DFT-PBEsol predicts that YAlO3 (yttrium aluminum oxide) (space group Imma) (+0.75% [001] uniaxial strain) has a computed minimum direct energy gap of 4.282 eV.